In3NAsSb (space group P3m1)
functional: PBEsol
remark: doubtful
Drude plasma energy (along c): 1.306 eV
resistivity times mean free path, ρλ (along c): 130.6 10⁻¹⁶ Ω m²